{"formula": "aqueous cleavage of the Si-O bond of SiF2-O in the ring SiF2O(SiH2O)4 (a cluster model of SiO2) by water", "case": "3 additional explicit water molecules, pure water, associative mechanism", "xc": "PBE0-D3(BJ)/SMD//B3LYP-D4", "remark": "this method missed its lab check; in ωB97M-V/SMD it lies below a neighboring minimum, so is no barrier from that side", "Gibbs free energy of the second transition state (H transfer) relative to the separated reactants at 25 °C [kJ/mol]": 17.9, "Gibbs energy ΔG of transition state 3 (hydrogen transfer step) with respect to infinitely separated reactants at 25 °C [kJ/mol]": 36.2, "fourth transition-state free energy with respect to infinitely separated reactants (silicon–oxygen bond cleavage, 25 °C) [kJ/mol]": 42.7}
{"formula": "hydrolytic cleavage of the silicon–oxygen bond of the SiO₂ model compound Si(OSiH₃)F₂-OSiH₃ facilitated by aqueous H₃PO₄", "case": "associative attack at 1 molar etchant, with 3 more water molecules included explicitly", "xc": "LC-ωPBE-D3(BJ)/SMD//B3LYP-D4", "remark": "this method missed its lab check; in ωB97M-V/SMD it lies below a neighboring minimum, so is no barrier from that side", "Gibbs free energy of the second transition state (H transfer) relative to the separated reactants at 25 °C [kJ/mol]": 42.0, "Gibbs energy ΔG of transition state 3 (hydrogen transfer step) with respect to infinitely separated reactants at 25 °C [kJ/mol]": 39.8, "fourth transition-state free energy with respect to infinitely separated reactants (silicon–oxygen bond cleavage, 25 °C) [kJ/mol]": 56.4}
{"formula": "water-induced B–O bond scission in aqueous B(OH)₂-OB(OH)₂ (a molecular model of B₂O₃)", "case": "3 additional explicit water molecules, pure water, associative mechanism", "xc": "LC-ωPBE-D3(BJ)/SMD//B3LYP-D4", "remark": "this method missed its lab check; in ωB97M-V/SMD it lies below a neighboring minimum, so is no barrier from that side", "Gibbs free energy of the second transition state (H transfer) relative to the separated reactants at 25 °C [kJ/mol]": 34.0, "Gibbs energy ΔG of transition state 3 (hydrogen transfer step) with respect to infinitely separated reactants at 25 °C [kJ/mol]": 42.5}
{"formula": "the aqueous oxidation of the Si-H bond of Si(OH)3-H by HO2⁻", "case": "3 further explicit waters, etchant at 1 mol/L, multistep oxidation", "xc": "ωB97M-V/SMD//B3LYP-D4", "remark": "this method missed its lab check; probably too high, as this functional overestimates saddles with a long O-O bond", "Gibbs free energy of TS2 (H–O formation, Si–H and O–O cleavage, H transfer) relative to the separated reactants at 25 °C [kJ/mol]": 55.7}
{"formula": "reaction of PO(OH)₂-OPO(OH)₂ (phosphosilicate glass model cluster) with HF₂⁻ in water to break the P–O bond", "case": "associative attack at 1 molar etchant, with 3 more water molecules included explicitly", "xc": "ωB97M-V/SMD//B3LYP-D4", "remark": "this method missed its lab check; in ωB97M-V/SMD it lies below a neighboring minimum, so is no barrier from that side", "Gibbs free energy of the second transition state (H transfer) relative to the separated reactants at 25 °C [kJ/mol]": 8.2}
{"formula": "the aqueous cleavage of the Si-N bond of Si(OH)3-N(SiH3)2 (a cluster model of silicon nitride) by water (helped by H3PO4)", "case": "3 further explicit waters, etchant at 1 mol/L, associative path", "xc": "LC-ωPBE-D3(BJ)/SMD//B3LYP-D4", "remark": "this method missed its lab check; in ωB97M-V/SMD it lies below a neighboring minimum, so is no barrier from that side", "Gibbs free energy of the second transition state (H transfer) relative to the separated reactants at 25 °C [kJ/mol]": 45.4, "ΔG‡ for Si-N bond cleavage via TS3 measured from the separated reactants at 25 °C [kJ/mol]": 46.7}
{"formula": "reaction Si(OSiH₃)₂(OH)-OSiH₃ + HF + CH3COOH (aq, Si-O cleavage, SiO₂ cluster model)", "case": "3 additional explicit water molecules, 1 M preassociated etchant, associative pathway", "xc": "ωB97M-V/C-PCM//B3LYP-D4", "remark": "this method missed its lab check; in ωB97M-V/SMD it lies below a neighboring minimum, so is no barrier from that side", "Gibbs free energy of the second transition state (H transfer) relative to the separated reactants at 25 °C [kJ/mol]": 48.9, "ΔG‡ for Si-O bond cleavage via TS3 measured from the separated reactants at 25 °C [kJ/mol]": 49.8}
{"formula": "the aqueous cleavage of the Si-Si bond of Si(SiH3)2(OH)-SiH3 (a cluster model of silicon) by HF2⁻", "case": "1 further explicit water, etchant at 1 mol/L, associative path", "xc": "r²SCAN-D4/SMD//B3LYP-D4", "remark": "this method missed its lab check; no saddle was found, so a constrained structure stands in for it; with so few waters the separated reactants lie too high, so the etchant seems too reactive", "ΔG(separated reactants → TS2) for Si–Si bond cleavage at 25 °C [kJ/mol]": 77.0}
{"formula": "aqueous cleavage of the Si-N bond of Si(NH2)2(OH)-NHSiH3 (a cluster model of silicon nitride) by NH2OH (by its O)", "case": "associative attack at 1 molar etchant, with 3 more water molecules included explicitly", "xc": "r²SCAN-D4/SMD//B3LYP-D4", "remark": "this method missed its lab check; in ωB97M-V/SMD it lies below a neighboring minimum, so is no barrier from that side", "Gibbs free energy of the second transition state (H transfer) relative to the separated reactants at 25 °C [kJ/mol]": 2.2}
{"formula": "Ge–Ge bond scission in the Ge model cluster Ge(GeH₃)₂F–GeH₃ by F⁻(aq)", "case": "associative attack at 1 molar etchant, with 3 more water molecules included explicitly", "xc": "PBE0-D3(BJ)/SMD//B3LYP-D4", "remark": "this method missed its lab check; the vibrations don't confirm a saddle", "Gibbs energy of the second transition state relative to the separated reactants (Ge-O forms and Ge-Ge breaks, 25 °C) [kJ/mol]": 129.0}
{"formula": "Si–N bond cleavage by HF together with H₃O⁺ in the silicon nitride cluster model Si(OH)₃-NHSiF₃ in aqueous solution", "case": "3 additional explicit water molecules, 1 M preassociated etchant, associative pathway", "xc": "LC-ωPBE-D3(BJ)/SMD//B3LYP-D4", "remark": "this method missed its lab check; in ωB97M-V/SMD it lies below a neighboring minimum, so is no barrier from that side", "Gibbs free energy of the second transition state (H transfer) relative to the separated reactants at 25 °C [kJ/mol]": 33.5}
{"formula": "HF₂⁻-induced splitting of Si(OSiH₃)₃-OSiH₃ (SiO₂ model cluster) at its Si–O bond under aqueous conditions", "case": "associative attack at 1 molar etchant, with 3 more water molecules included explicitly", "xc": "r²SCAN-D4/SMD//B3LYP-D4", "remark": "this method missed its lab check; the vibrations don't confirm a saddle", "Gibbs free energy of the second transition state (H transfer) relative to the separated reactants at 25 °C [kJ/mol]": 39.4}
{"formula": "aqueous cleavage of the Al-O bond of [Al(OH)3-OSi(OH)3]⁻ (a cluster model of a silicate of Al) by HF with H3O⁺", "case": "3 extra explicit H2O, [preassociated etchant] = 1 M, via initial coordination of the entering group to the metal", "xc": "ωB97M-V/C-PCM//B3LYP-D4", "remark": "this method missed its lab check; in ωB97M-V/SMD it lies below a neighboring minimum, so is no barrier from that side; includes the metal's uptake of water; the metal may hold too few waters; forms with a further bridge, which can be much lower, were left out", "Gibbs free energy of the second transition state (H transfer) relative to the separated reactants at 25 °C [kJ/mol]": -72.0}
{"formula": "Si–N bond-breaking reaction of Si(NH₂)₃-N(SiH₃)₂ (a cluster representing silicon nitride) with HF and H₃PO₄ in water", "case": "3 additional explicit water molecules, 1 M preassociated etchant, associative pathway", "xc": "r²SCAN-D4/SMD//B3LYP-D4", "remark": "this method missed its lab check; in ωB97M-V/SMD it lies below a neighboring minimum, so is no barrier from that side", "Gibbs free energy of the second transition state (H transfer) relative to the separated reactants at 25 °C [kJ/mol]": -65.6}
{"formula": "the aqueous cleavage of the Si-O bond of SiH2(OH)-OSiH3 (a cluster model of hydrogen silsesquioxane) by F⁻", "case": "3 further explicit waters, etchant at 1 mol/L, associative path", "xc": "DLPNO-CCSD(T)/CBS//B3LYP-D4 plus ωB97M-V/SMD solvation", "remark": "this method missed its lab check; no saddle was found, so a constrained structure stands in for it", "Gibbs free energy of TS2 (Si–O bond cleavage) relative to the separated reactants at 25 °C [kJ/mol]": 65.3}
{"formula": "OH⁻-induced splitting of Ga(OH)₂(H₂O)-PH₂ (GaP model cluster) at its Ga–P bond under aqueous conditions", "case": "hydrolytic pathway, 1 M etchant, 6 added explicit waters", "xc": "ωB97M-V/SMD//B3LYP-D4", "remark": "this method missed its lab check; in ωB97M-V/SMD it lies below a neighboring minimum, so is no barrier from that side; includes the metal's uptake of water; the metal may hold too few waters", "Gibbs free energy of the second transition state (H transfer) relative to the separated reactants at 25 °C [kJ/mol]": 16.6}
{"formula": "hydrolysis of the Si–O bond of Si(OSiH₃)₂(CH₃)-OSiH₃ (a low-k organosilicate cluster model) in aqueous solution", "case": "3 additional explicit water molecules, pure water, associative mechanism", "xc": "PBE0-D3(BJ)/SMD//B3LYP-D4", "remark": "this method missed its lab check; in ωB97M-V/SMD it lies below a neighboring minimum, so is no barrier from that side", "Gibbs free energy of the second transition state (H transfer) relative to the separated reactants at 25 °C [kJ/mol]": 101.3}
{"formula": "wet-etch step in which HF in water breaks the Si-O bond of the SiO₂ cluster model Si(OH)F₂-OSiH₃", "case": "associative attack at 1 molar etchant, with 3 more water molecules included explicitly", "xc": "LC-ωPBE-D3(BJ)/SMD//B3LYP-D4", "remark": "this method missed its lab check; in ωB97M-V/SMD it lies below a neighboring minimum, so is no barrier from that side", "Gibbs free energy of the second transition state (H transfer) relative to the separated reactants at 25 °C [kJ/mol]": 27.0}
{"formula": "aqueous cleavage of the B-N bond of B(OH)2-NHB(NH2)2 (a cluster model of boron nitride) by water (helped by H3PO4)", "case": "associative attack at 1 molar etchant, with 3 more water molecules included explicitly", "xc": "PBE0-D3(BJ)/SMD//B3LYP-D4", "remark": "this method missed its lab check; in ωB97M-V/SMD it lies below a neighboring minimum, so is no barrier from that side", "Gibbs free energy of the second transition state (H transfer) relative to the separated reactants at 25 °C [kJ/mol]": 12.7}
{"formula": "aqueous cleavage of the Si-O bond of Si(OH)2-O in the ring Si(OH)2O(Si(OH)2O) (a cluster model of strained SiO2) by water (helped by H3PO4)", "case": "associative attack at 1 molar etchant, with 3 more water molecules included explicitly", "xc": "ωB97M-V/SMD//B3LYP-D4", "remark": "this method missed its lab check; in ωB97M-V/SMD it lies below a neighboring minimum, so is no barrier from that side", "Gibbs free energy of the second transition state (H transfer) relative to the separated reactants at 25 °C [kJ/mol]": 22.9, "free energy of the third transition state (Si-O bond breaking with hydrogen transfer) with respect to the isolated reactants at 25 °C [kJ/mol]": 15.5}
{"formula": "H₃PO₄-induced splitting of Si(OH)₂F-OSiH₃ (SiO₂ model cluster) at its Si–O bond with H₃O⁺ as co-reactant under aqueous conditions", "case": "3 additional explicit water molecules, 1 M preassociated etchant, associative pathway", "xc": "ωB97M-V/SMD//B3LYP-D4", "remark": "this method missed its lab check; in ωB97M-V/SMD it lies below a neighboring minimum, so is no barrier from that side", "ΔG(separated reactants → TS2) at 25 °C with 2 H transfers in TS2 [kJ/mol]": 60.2, "ΔG‡ for Si-O bond cleavage via TS3 measured from the separated reactants at 25 °C [kJ/mol]": 59.6}
{"formula": "aqueous reaction SiF₃-NHSiH₃ + HF₂⁻ (Si–N scission, SiN_x cluster model)", "case": "associative attack at 1 molar etchant, with 3 more water molecules included explicitly", "xc": "PBE0-D3(BJ)/SMD//B3LYP-D4", "remark": "this method missed its lab check; in ωB97M-V/SMD it lies below a neighboring minimum, so is no barrier from that side", "Gibbs free energy of the second transition state (H transfer) relative to the separated reactants at 25 °C [kJ/mol]": -9.5}
{"formula": "the aqueous cleavage of the In-O bond of In(OH)2(H2O)-OSn(OH)3 (a cluster model of an oxide of In, Ga, Zn or Sn, such as IGZO or ITO) by oxalic acid", "case": "3 further explicit waters, etchant at 1 mol/L, a path on which the metal first binds the new group", "xc": "LC-ωPBE-D3(BJ)/SMD//B3LYP-D4", "remark": "this method missed its lab check; no saddle was found, so a constrained structure stands in for it; includes the metal's uptake of water; the metal may hold too few waters; forms with a further bridge, which can be much lower, were left out", "ΔG_TS2 relative to the free reactants (In-O bond forming, T = 25 °C) [kJ/mol]": -12.1}
{"formula": "reaction of the F⁻ anion with Si(SiH₃)₂(OH)–GeH₃ (model compound for SiGe) that cleaves the Si–Ge linkage in water", "case": "associative attack at 1 molar etchant, with 3 more water molecules included explicitly", "xc": "r²SCAN-D4/SMD//B3LYP-D4", "remark": "this method missed its lab check; no saddle was found, so a constrained structure stands in for it", "Gibbs free energy of TS2 (Si–Ge bond cleavage) relative to the separated reactants at 25 °C [kJ/mol]": 62.0}
{"formula": "water-induced Ge–O bond scission in aqueous GeCl(OH)₂-OGeH₃ (a molecular model of GeO₂)", "case": "3 additional explicit water molecules, pure water, associative mechanism", "xc": "PBE0-D3(BJ)/SMD//B3LYP-D4", "remark": "this method missed its lab check; in ωB97M-V/SMD it lies below a neighboring minimum, so is no barrier from that side", "Gibbs free energy of the second transition state (H transfer) relative to the separated reactants at 25 °C [kJ/mol]": 16.6, "Gibbs energy ΔG of transition state 3 (hydrogen transfer step) with respect to infinitely separated reactants at 25 °C [kJ/mol]": 8.3}
{"formula": "Ge-Ge bond cleavage in GeH₂F-GeH₃ (a cluster model of germanium) by OH⁻ in aqueous solution", "case": "associative attack at 1 molar etchant, with 3 more water molecules included explicitly", "xc": "PBE0-D3(BJ)/SMD//B3LYP-D4", "remark": "this method missed its lab check; no saddle was found, so a constrained structure stands in for it", "ΔG(separated reactants → TS2) for Ge–Ge bond cleavage at 25 °C [kJ/mol]": 71.8}
{"formula": "aqueous cleavage of the Si-O bond of Si(CH2Cl)(OH)2-OSiH3 (a cluster model of a low-k film or a silane's monolayer) by HF", "case": "associative attack at 1 molar etchant, with 3 more water molecules included explicitly", "xc": "LC-ωPBE-D3(BJ)/SMD//B3LYP-D4", "remark": "this method missed its lab check; in ωB97M-V/SMD it lies below a neighboring minimum, so is no barrier from that side", "Gibbs free energy of the second transition state (H transfer) relative to the separated reactants at 25 °C [kJ/mol]": 45.6, "ΔG‡ for Si-O bond cleavage via TS3 measured from the separated reactants at 25 °C [kJ/mol]": 47.3}
{"formula": "H₂O₂-induced oxidation in water of the Ge–Si linkage in a GeH(SiH₃)F–SiH₃ cluster representing SiGe", "case": "3 more waters included explicitly, 1 mol dm⁻³ etchant, oxidation proceeds stepwise", "xc": "r²SCAN-D4/SMD//B3LYP-D4", "remark": "this method missed its lab check; no saddle was found, so a constrained structure stands in for it", "Gibbs free energy of TS2 (Ge–Si bond cleavage) relative to the separated reactants at 25 °C [kJ/mol]": 86.4}
{"formula": "the aqueous cleavage of the B-O bond of B(OH)2-OSi(OH)3 (a cluster model of borosilicate glass) by water (helped by ethylenediamine)", "case": "3 further explicit waters, etchant at 1 mol/L, associative path", "xc": "ωB97M-V/C-PCM//B3LYP-D4", "remark": "this method missed its lab check; in ωB97M-V/SMD it lies below a neighboring minimum, so is no barrier from that side", "ΔG(separated reactants → TS2) at 25 °C with 2 H transfers in TS2 [kJ/mol]": 34.0}
{"formula": "the aqueous cleavage of the Si-Ge bond of Si(GeH3)3-GeH3 (a cluster model of SiGe) by F⁻", "case": "3 further explicit waters, etchant at 1 mol/L, associative path", "xc": "ωB97M-V/C-PCM//B3LYP-D4", "remark": "this method missed its lab check; no saddle was found, so a constrained structure stands in for it", "Gibbs free energy of TS2 (Si–Ge bond cleavage) relative to the separated reactants at 25 °C [kJ/mol]": 87.2}
{"formula": "H₂O₂-induced oxidation in water of the Ga–As linkage in a Ga(OH)₂(H₂O)–AsH₂ cluster representing GaAs", "case": "1 further explicit water, etchant at 1 mol/L, multistep oxidation", "xc": "r²SCAN-D4/SMD//B3LYP-D4", "remark": "this method missed its lab check; no saddle was found, so a constrained structure stands in for it; includes the metal's uptake of water; the metal may hold too few waters", "Gibbs free energy of TS2 (Ga–As bond cleavage) relative to the separated reactants at 25 °C [kJ/mol]": -216.6}
{"formula": "the aqueous cleavage of the Si-C bond of Si(OH)3-CH2SiH3 (a cluster model of SiC or SiCO) by HF", "case": "3 further explicit waters, etchant at 1 mol/L, dissociative path", "xc": "DLPNO-CCSD(T)/CBS//B3LYP-D4 plus ωB97M-V/SMD solvation", "remark": "this method missed its lab check; in ωB97M-V/SMD it lies below a neighboring minimum, so is no barrier from that side", "Gibbs energy of the Si–C cleavage/H-transfer transition state (TS2) at 25 °C measured from the reactants at infinite separation [kJ/mol]": 166.6}